Computed values

Calculations on S substituting for O in BaCuO6I in P312 (16.7% S) with DD-r2SCANH (remark: doubtful) yield a calculated widest gap near the Fermi level of 2.383 eV.

With PBEsol+D3(BJ), we obtain for ordered Ga0.5Al0.5Sb in C222, no. 21 a calculated widest gap near the Fermi level of 0.710 eV and a calculated gap between filled and empty levels of 0.710 eV.

Calculations on ordered In0.375Ga0.5Al0.125N in R3m, no. 160 with r2SCANh yield a calculated widest gap near the Fermi level of 1.234 eV and a calculated gap between filled and empty levels of 1.234 eV.

With PBEsol+D3(BJ), we obtain for an Ag_Ca center in a sheet of MgCaSbI (1-in-8 replacement) a calculated widest gap near the Fermi level of 0.984 eV and a calculated gap between filled and empty levels of 0.000 eV.

Calculations on a neutral O interstitial in AgIn4AlSe8 in P-42m (28-atom cell) with r2SCAN meta-GGA yield a calculated widest gap near the Fermi level of 0.802 eV and a calculated gap between filled and empty levels of 0.802 eV.

With r2SCAN0, we obtain for AuPtK5O2 in P4/mmm, no. 123 (remark: doubtful) a calculated widest gap near the Fermi level of 1.634 eV and a calculated gap between filled and empty levels of 1.634 eV.

Calculations on a neutral Cd_Te center (site 3 of 6) in Zn3Cd2MgTe6 in Pmm2, no. 25 (24-atom supercell) with HSE06 hybrid DFT yield a calculated widest gap near the Fermi level of 1.189 eV and a calculated gap between filled and empty levels of 0.000 eV.

With HISS, we obtain for In6As5Sb in P-4m2 a calculated widest gap near the Fermi level of 0.661 eV and a calculated gap between filled and empty levels of 0.661 eV.

With SG4, we obtain for Li substituting for Zn (site 1 of 2) in Mg3CdZn2Te6 in Cm (25% Li) a calculated widest gap near the Fermi level of 1.576 eV and a calculated gap between filled and empty levels of 0.000 eV.

With r2SCAN meta-GGA, we obtain for Cs2GeSe3 in C2/m, no. 12 a calculated widest gap near the Fermi level of 2.054 eV and a calculated gap between filled and empty levels of 2.054 eV.

With HISS, we obtain for Zr substituting for Y in YSeF in P-6m2 (1 in 8) a calculated widest gap near the Fermi level of 1.474 eV, a calculated gap between filled and empty levels of 0.434 eV and a largest spin moment on one atom of 0.496 μB.

Calculations on a Hf_Ag center in chalcopyrite silver indium ditelluride (1-in-10 replacement) with r2SCAN meta-GGA (remark: doubtful: the moment doesn't fit the electron count, so bands are partly filled on this k-mesh) yield a calculated widest gap near the Fermi level of 0.524 eV and a calculated gap between filled and empty levels of 0.000 eV. Experiment gives undoped AgInTe2 (I-42d) a band gap of 0.95 eV (300 K, thermal gap).

With r2SCAN meta-GGA, we obtain for a neutral In_i center in ordered In0.5GaAl0.5S3 in C2/c, no. 15 (40-atom supercell) a calculated widest gap near the Fermi level of 1.020 eV and a calculated gap between filled and empty levels of 0.000 eV.

With HSE06 hybrid DFT, we obtain for Bi substituting for Hf (next to 6 Se) in a sheet of Hf3Zr2S4Se6 (1 in 6) a calculated widest gap near the Fermi level of 1.071 eV and a calculated gap between filled and empty levels of 0.000 eV.

With HSE06 hybrid DFT, we obtain for Mg2Ca7N6 in C2/m, no. 12 a calculated widest gap near the Fermi level of 2.124 eV and a calculated gap between filled and empty levels of 2.124 eV.

Calculations on a neutral Se vacancy (site 1 of 7) in Cd6Zn2SSe7 in P3m1 (48-atom cell) with DFT (PBEsol) yield a calculated widest gap near the Fermi level of 0.700 eV and a calculated gap between filled and empty levels of 0.700 eV.